Calculated properties

Ba₆Bi₃N₂ (#139); HISS (remark: doubtful: it relaxed to a cell whose proportions differ from the given one's by over 8%); calculated electronic band gap 0.00 eV
high-pressure clinoenstatite (magnesium metasilicate) (#15), +2% biaxial strain in (100), no Poisson relaxation; DFT-HSE06; calculated electronic band gap 6.29 eV; vs measured: unstrained MgSiO3 (enstatite, Pbca): band gap 8.8 eV (300 K, normal-incidence specular reflectance)
Pb₇Se₃Te₄ (#166), +1.6% uniaxial deformation along [0001]; SCAN; calculated electronic band gap 0.64 eV
VCrB₂ (#6); DFT-r2SCAN; calculated electronic band gap 0.00 eV
Cs₄Li₃AgTi₂Te₈ (#5), (001) in-plane biaxial strain of +2%; DFT-HSE06; calculated electronic band gap 2.11 eV
RbCuWO₄ (#82), (001) in-plane biaxial strain of -3%; DD-r2SCANH; calculated electronic band gap 4.27 eV
Zr₂N₂O (#12), (100) in-plane biaxial strain of +2%; DFT-r2SCAN; calculated electronic band gap 2.02 eV
C₁₀H₁₈ (#14), external pressure of 1.5 GPa; DD-r2SCANH; calculated electronic band gap 9.58 eV
URuAl₅ (#123); LDA (VWN) (remark: not the ground state); calculated electronic band gap 0.00 eV
NbCo2NiSi5 (P3m1); DFT-PBEsol; calculated electronic band gap 0.00 eV
Cs₆TeSO₈F₂ (#216); DD-r2SCANH; calculated electronic band gap 6.77 eV
corundum-type Mg4Ta2O9 (P-3c1), -1.5% biaxial strain in the (0001) plane; DFT-HSE06; calculated electronic band gap 6.13 eV
Zn₃STe₂ (#44); DFT (LDA); calculated electronic band gap 0.92 eV
RaSrCaFeS₆ (#216), ferromagnetic; DFT-HSE06; calculated electronic band gap 0.00 eV
C₈H₈O₂Te₂ (#2), (001) in-plane biaxial strain of -0.5%; HSE06+D3; calculated electronic band gap 1.15 eV
C₇H₄BrNO (#4), external pressure of 4 GPa; HSE06+D3; calculated electronic band gap 3.39 eV